Calculated properties

1. amorphous W<sub>64</sub>B<sub>20</sub>N<sub>16</sub> with one W atom replaced by Na, unweighted average over sites: PBEsol on r2SCAN geometries (remark: not checked against measurements; a learned potential made the glass; only 2 sites gave a value; sites were chosen for an easy hop of the host's atom) vacancy binding energy, E<sub>b</sub>, with a neighbouring W vacancy (positive if attractive) 0.76 eV
2. amorphous W<sub>4</sub>N with one W atom replaced by In, unweighted average over sites: r²SCAN (remark: not checked against measurements; a learned potential made the glass; only 2 sites gave a value; sites were chosen for an easy hop of the host's atom) vacancy binding energy, E<sub>b</sub>, with a neighbouring W vacancy (positive if attractive) 0.85 eV